{"formula": "SiC", "sg": "P63mc, No. 186", "case": "substitutional Mg on the Si site at the Si-core 90° Shockley partial in the basal plane, 4H polytype, Burgers vector 1/3⟨1-100⟩, line along ⟨11-20⟩, glide plane (0001), core structure: glide set, with the double-period reconstruction, one defect per 12.3 Å of line", "xc": "HSE06 on r²SCAN geometries", "remark": "the same calculation in r2SCAN missed its lab check in Si", "defect–dislocation interaction energy, attraction counted as positive, Fermi energy 0.6 eV above the valence band edge [eV]": 3.66, "defect–dislocation interaction energy, attraction counted as positive, Fermi energy 2.91 eV above the valence band edge [eV]": 1.26}
{"formula": "Si", "sg": "Fd-3m, No. 227", "case": "substitutional Fe on the Si site at a perfect 60° dislocation, Burgers vector 1/2⟨110⟩, line along ⟨110⟩, glide plane (111), core structure: glide set, with a 5/7 ring and its core atoms paired along the line, one defect per 15.4 Å of line", "xc": "r²SCAN", "remark": "this method missed its lab check; the clean dislocation would itself be charged", "segregation energy from the bulk (charge state -1) to the dislocation core (charge state 0), Fermi level at mid-gap, sign chosen so that positive means attraction [eV]": 1.54}
{"formula": "GaAs", "sg": "F-43m", "case": "Se on As's site at the As core of the Lomer edge dislocation, Burgers vector 1/2⟨110⟩, line along ⟨110⟩, glide plane (001), core structure: 5/7 ring, one defect per 16.0 Å of line", "xc": "HSE06 on r²SCAN geometries", "remark": "the same calculation in r2SCAN missed its lab check in Si; may be much too strong, as the cell's other dislocations add to the shear; includes the potential of a charged line, which depends on the cell; the crystal between the cell's cores is strongly sheared", "binding energy to the dislocation in charge state +1 (positive = attractive) [eV]": 0.04}